Compound  Symmetry  System  Theory  Result
full-Heusler Fe₂VSi(100) surface  -  VSi termination above 2 Fe  DFT-r2SCAN  work function Φ 4.1 eV
BiIn₂Te₄(110) surface  No. 126  a half-occupied layer of Bi termination above Te, from the bulk band edges  r²SCAN+rVV10  E_vac − E_CBM 3.8 eV
TiIrPtAl  I-4m2  (112) surface, ending in TiIrPtAl over TiIrPtAl  DFT-r2SCAN  tensile surface stress τ averaged over in-plane directions 2.8 N/m
O3-NaCrO₂(101̄4) surface  No. 166  O termination above NaCr  r²SCAN+U  Cr magnetic moment (topmost sites, within atomic spheres) 2.36 μ_B